| Formula | Symmetry | System | Theory | Remark | Result |
|---|---|---|---|---|---|
| orthorhombic CuGeO₃ | Pmma | biaxial ε∥ = -1%, (001) plane | PBEsol+DMFT | not the ground state | largest lasting moment of a d shell in the paramagnet 0.859 μB; largest instantaneous moment of a d shell 0.939 μB |
| TiPdPtAu | I-4m2 | - | PBEsol | - | phonon-limited resistivity at 300 K 9.9 μΩ cm |